Simulation summary

At the MACE-MPA-0 (machine-learned potential) level, NiCo2Ti3Si3 in Amm2 shows a K0 of 184 GPa.
According to GGA-PBE, the (110) face of gallium(III) arsenide (slab thickness = 22.4 Å) has an ionization potential of 4.90 eV. When the (110) surface of GaAs (F-43m) is measured, the ionisation energy is 5.4 eV (single crystal, (110) face, cleaved surface, photoelectric yield spectra).
According to GGA-PBE, maslovite (BiPtTe) has a DOS near EF (about ±0.4 eV) of 0.462 states/eV per atom.
At the GGA-PBEsol level, cubic perovskite HgCsCl3 shows a K0 of 34 GPa.
At the AM05 level, F substituting for O in NaCl-type lanthanum monoxide (1/16 substitution) shows a DOS near EF (about ±0.4 eV) of 0.448 states/eV per atom.
At the PET-OMAD-S (machine-learned potential) level, the (110) surface of TaVC2 in P4/mmm (10.8 Å film) shows a γ_surf of 1.42 J/m².
According to LDA, AlNaSSe in R3m has a G_Hill of 39.75 GPa, an isotropic Young's modulus in the Voigt–Reuss–Hill (VRH) scheme of 98.05 GPa, an elastic stiffness c11 of 135.2 GPa, an elastic stiffness c12 of 40.54 GPa and an elastic stiffness c13 of 27.76 GPa.
According to GGA-PBE, a film, in (11-20) orientation, of Si5C (slab thickness ca. 7 Å, Miller indices {110} in the underlying cubic lattice, Sn substitution at the outermost Si positions) has a DOS near EF (about ±0.2 eV) of 0.223 states/eV per atom.
At the MACE-MPA-0 (machine-learned potential) level, W substituting for Ti in C49-titanium disilicide (1/10 substitution) shows an energy of substitution of 1.40 eV.
According to r²SCAN, Au substituting for Zn in ZnCu2GeTe4 in I-4 (1/5 substitution) (remark: doubtful) has a c of 12.00 Å.
At the GGA-PBE level, monoclinic tantalum ditelluride in C2/m shows a DOS near EF (about ±0.4 eV) of 0.362 states/eV per atom.
According to GGA-PBE, neutral Hf on the Sr site in a sheet of HfSrSe6 (32-atom simulation cell, with respect to the elemental phases) (remark: doubtful) has a defect formation enthalpy ΔHf of -0.47 eV.